We ran r²SCAN on CaUF6 (No. 11) and found that its formation enthalpy is -4.14 eV atom⁻¹.

When Fe2VO5 (No. 2) is calculated with r²SCAN+rVV10, the formation enthalpy is -2.06 eV atom⁻¹.

We ran HSE06 on K4AgF5 (Immm) and found that its formation enthalpy is -2.44 eV atom⁻¹.

We ran r²SCAN+rVV10 on NaH2SeI (No. 51) and found that its formation enthalpy is -0.56 eV atom⁻¹.